Simulation summary

## aminated monoclinic HfO2(001), with 3.8 bridging NH2 and 3.8 bridging OH per nm², reaction NH2* + aniline → NHPh* + NH3, 1.06 nm² cell
ωB97M-V//r2SCAN+rVV10 results
remark: r2SCAN+rVV10 missed its lab check on barriers; the slab has a lower form
surface reaction barrier starting from the adsorbed state: 1.07 eV
ETS − E(separated reactants): -0.04 eV

## aqueous complexation reaction [Ga(H2O)6]³⁺ + C2H3O2⁻ = [Ga(C2H3O2)(H2O)5]²⁺ + H2O, ligand, in any protonation state: acetate
LC-ωPBE-D3(BJ)/SMD//B3LYP-D4 with no outer waters results
remark: the same calculation in ωB97M-V/SMD missed its lab check; the method's mean absolute error on like measurements is 8.8 log units
base-10 logarithm of the binding constant K at 25 °C: 14.4

## the gas-phase reaction MoOCl4 + SiF(OH)(OSiH3)2 → Mo(OSiF(OSiH3)2)(OH)Cl4, second reactant: a molecular model of a silanol beside a fluoride; surface modeled: silica
ωB97X-D3(BJ) results
q_Hirshfeld(Mo) in the product: 0.86 e

## Ti vacancy in a stack of monoclinic HfO2(001) between Ti3AlC(001) electrodes, in the electrode's outer plane at interface 1, at a site bonded to 4 Al + 1 C + 1 O, 7.5×10¹³ per cm²
DFT-r2SCAN results
remark: one site in one model; includes another atom's leaving its site; far spins add noise; not checked against measurements
formation energy at the electrode's Fermi level (against hcp Ti): 2.88 eV

## amorphous InGaZnO4, O atom (bonded to 1 In, 1 Ga and 1 Zn; 3.05 Å from the defect) at interstitial H (charge +1; as a hydroxyl; nearest metals Ga at 2.3 Å, Zn at 2.4 Å, Zn at 2.6 Å, In at 2.8 Å and In at 2.8 Å)
DFT-r2SCAN results
remark: not checked against measurements; a learned potential made the glass; includes a lasting rearrangement of the glass; without the cell's charged background, about 0.2 eV higher per unit of positive charge; with the core hole its sign may differ
O 1s binding energy shift in the initial-state approximation, relative to the O mean in the pristine film: -0.31 eV
defect-induced initial-state shift in the O 1s binding energy of the same atom: -0.06 eV

## In-As hydrolysis step in acidic wet etching of InAs (modeled by the In(OH)2(H2O)-AsH2 cluster) with aqueous H3O⁺, 3 further explicit waters, etchant at 1 mol/L, hydrolysis
ωB97M-V/C-PCM//B3LYP-D4 results
remark: this method missed its lab check; includes the metal's uptake of water; the metal may hold too few waters
ΔG(separated reactants → reactant complex) at 25 °C: -52.4 kJ/mol
Gibbs energy of the first transition state relative to the separated reactants (3 H transfers, 25 °C): 72.0 kJ/mol
free energy ΔG of the uncleaved intermediate (no group other than water added to the metal) measured from the separate reactants at 25 °C: 21.9 kJ/mol
ΔG‡(TS2) with respect to the separated reactants for In–As bond scission at 25 °C: 24.9 kJ/mol
ΔG of the product complex vs. separated reactants (25 °C): 24.2 kJ/mol

## chlorine at the symmetric [-111] tilt boundary Σ7 (321) of fcc copper, substituting for Cu, 4.18 solute atoms per nm²
PBEsol + Landauer transport results
remark: the same calculation in r2SCAN missed its lab check on pure metals' clean boundaries; the solute changed the boundary's structure; may not be converged
additional specific resistance due to the solute: 0.85 fΩ m²
AR: 1.01 fΩ m²
average probability of electron reflection: 53.5 %
specific Landauer conductance (per unit area): 0.5324 ×10¹⁵ S/m²

## EtCp adsorbed on Ru(10-11)
rev-vdW-DF2 results
minimum adsorbate–surface C–Ru distance: 2.15 Å
longest C-C bond length in the adsorbate: 1.52 Å

## bare TiN(100) slab, reaction Hf(NMe2)4 → C8H23HfN4* + H* (by C-H scission, on the surface's metal atoms; Hf(NMe2)4 = tetrakis(dimethylamido)hafnium) at a full inhibitor layer of pyridine (bound by pyridine → C5H4N* + ½ H2; 4.5 per nm²), less one molecule per cell,, 1.78 nm² cell
r2SCAN+rVV10 results
reacting C-H distance at the transition state: 1.79 Å
reacting H-Ti distance at the transition state: 2.12 Å
reacting C-Ti distance at the transition state: 2.30 Å

## reaction Ir(acac)(CO)2* → Ir(acac)(CO)* + CO* on Ir(111) precovered with 7.4 O per nm², 1.61 nm² cell, acac: acetylacetonate
optB88-vdW//rev-vdW-DF2 results
remark: the same calculation in rev-vdW-DF2 missed its lab check on clean surfaces' barriers
saddle-point energy with respect to the gaseous reactant: -1.35 eV
change in transition-state energy from the clean surface, with both energies relative to the gas: 1.21 eV

## amorphous InGaZnO_x (In/Ga/Zn molar ratio 1/4/1), O atom (bonded to 2 Ga and 1 Zn; 3.14 Å from the defect) at an O vacancy holding two H (charge +2; as one H on metal and a hydroxyl; the missing O was bonded to 1 In and 2 Ga; nearest metals Ga at 1.6 Å, Ga at 2.0 Å, In at 2.6 Å, Ga at 3.2 Å and Ga at 3.3 Å)
LAK on r2SCAN geometries results
remark: such values missed their lab check; a learned potential made the glass
oxygen-17 quadrupolar coupling C_Q: 4.12 MHz

## amorphous InGaZnO_x (In/Ga/Zn molar ratio 10/1/1), O atom (bonded to 3 In; 3.48 Å from the defect) at an O vacancy holding one H (charge -1; as H on metal; the missing O was bonded to 4 In; nearest metals In at 2.2 Å, In at 2.4 Å, In at 2.5 Å, In at 2.6 Å and In at 2.6 Å)
DFT-r2SCAN results
remark: not checked against measurements; a learned potential made the glass; it may ionize in a larger cell; metals trap two of the electrons, and in HSE06 such forms are almost never as stable as charge +1; without the cell's charged background, about 0.2 eV higher per unit of positive charge; with the core hole its sign may differ
O 1s binding energy shift in the initial-state approximation, relative to the O mean in the pristine film: -0.24 eV
defect-induced initial-state shift in the O 1s binding energy of the same atom: -0.26 eV

## the gas-phase protolysis Co(acac)2 + HCl → Co(acac)Cl + Hacac, Hacac: acetylacetone (enol), acac: acetylacetonate
ωB97M-V//ωB97X-D3(BJ) results
remark: this method missed its lab check on transition metals' reaction enthalpies
ΔHr(T = 298 K): 34.3 kJ/mol
ΔrG(100 °C, 1 bar): 14.9 kJ/mol
ΔrG(200 °C, 1 bar): 9.4 kJ/mol
ΔrG(300 °C, 1 bar): 4.2 kJ/mol
ΔrG(400 °C, 1 bar): -1.0 kJ/mol

## interstitially incorporated Ru in amorphous La2Si2O7, charge +2, mean over cells
DFT-r2SCAN results
remark: a learned potential made the glass
Bader charge of Ru at the start of migration: 1.05 e
N↑ − N↓ in the initial state of migration: 2 Bohr magnetons
closest-atom distance from Ru at the starting site for migration: 1.90 Å
distortion energy of the amorphous matrix in the initial state of migration: 3.45 eV

## gaseous MnOCl, name: chlorooxomanganese
CCSD(T)//ωB97X-D3(BJ) results
remark: not checked against measurements
VIE: 10.57 eV
E(neutral) − E(anion) with both at the neutral equilibrium geometry: 2.62 eV
electron affinity E(optimized neutral) − E(optimized anion): 2.75 eV
vertical electron detachment energy of the anion: 2.90 eV

## CH2CC + O → CHCC + OH reaction with all species adsorbed on Mo(321)
optB88-vdW//rev-vdW-DF2 results
remark: not checked against measurements
ΔrE for separately adsorbed species: 0.24 eV

## pair of neutral Al and Si atoms in vacuum, lowest electronic state found, relative to the separate atoms
scalar-relativistic r2SCAN results
remark: not checked against measurements
interatomic potential energy U(r) at r = 0.4 Å: 883.4 eV
interatomic potential energy U(r) at r = 0.45 Å: 683.1 eV
interatomic potential energy U(r) at r = 0.5 Å: 529.1 eV
interatomic potential energy U(r) at r = 0.6 Å: 299.1 eV
interatomic potential energy U(r) at r = 0.7 Å: 176.3 eV
interatomic potential energy U(r) at r = 0.8 Å: 109.8 eV

## Al in place of Hf paired with a vacancy of O at the head-to-tail 90° domain wall on (011) in polar orthorhombic (Pca21) Hf0.5Zr0.5O2, a twin that exchanges b and c, by the operation (a,c,b), cations ordered in planes that alternate along a, charge +1, defect at (0, 0, 0) and (0.25, -0.25, -0.25) of the non-polar parent's cell, 3-fold O site, one defect per 75 Å² of wall, wall moving with oxygen staying in its cation tetrahedron
r2SCAN on r2SCAN+rVV10 geometries results
remark: not checked against measurements
DW migration barrier, defect-free, same wall area: 0.054 eV

## process CdH(g) + e⁻ → Cd⁺(g) + H(g) + 2e⁻
PBE0-D3(BJ)//ωB97X-D3(BJ) results
remark: not checked against measurements
0 K thermochemical limit for the reaction: 9.53 eV

## decomposition of surface-bound Ti(C2H5)Cl3 to surface-bound TiCl3 and C2H5 on aluminum-terminated Al3Ti(110)
harmonic transition-state theory on optB88-vdW//rev-vdW-DF2 results
remark: the same calculation in rev-vdW-DF2 missed its lab check on barriers
log10 of the rate constant of the forward reaction in s⁻¹ at 200 °C: 7.1
log10 of the rate constant of the forward reaction in s⁻¹ at 300 °C: 8.4
log10 of the rate constant of the forward reaction in s⁻¹ at 400 °C: 9.2
log₁₀(k_−1/s⁻¹), reverse step, per site with θ = 1 for each reacting adsorbate, T = 300 °C: 9.5

## O vacancy near the interface of SiO2 on polar 4H-SiC surfaces, 3.8 Å into the amorphous SiO2 from interface 2, the C face, (000-1), of 4H-SiC against SiO2, at a site bonded to 2 Si
DFT-HSE06 results
remark: one site in one model; a metastable level; this method missed its lab check
thermodynamic charge-state transition energy (+2/+1) measured from the valence band top of 4H-SiC: 2.13 eV
ε(+2/+1) relative to the conduction band minimum of 4H-SiC, measured downward: 1.00 eV
thermodynamic transition level ε(+2/+1) relative to the valence band maximum of amorphous SiO2: 4.34 eV
thermodynamic transition level (+2/+1), energy below the conduction band minimum of amorphous SiO2: 3.13 eV
thermodynamic charge-state transition energy (+1/0) measured from the valence band top of 4H-SiC: 0.81 eV
ε(+1/0) relative to the conduction band minimum of 4H-SiC, measured downward: 2.33 eV

## zinc-blende GaAs (F-43m), point defect Ni_i
r2SCAN with HSE06 band edges results
remark: a lower state may be missing; spin-orbit coupling matters here, and is left out; less sure for a partly filled d or f shell
transition level ε(+/0) measured from the VBM: 0.31 eV
donor ionization energy (+/0): 1.04 eV

## gas-phase dissociative electron attachment e⁻ + HfCl3(NMe2) → HfCl3 + NMe2⁻
ωB97M-V//ωB97X-D3(BJ) results
remark: not checked against measurements
0 K thermochemical limit for the reaction: 3.74 eV

## polar orthorhombic HfO2 (space group Pca2_1) with 12.5% of the cations replaced by Nb and 6.25% of the anions replaced by N, stress-free, one quasi-random Hf28Nb4O60N4 cell
DFT (LDA) results
remark: not checked against measurements
mean high-frequency relative permittivity: 5.68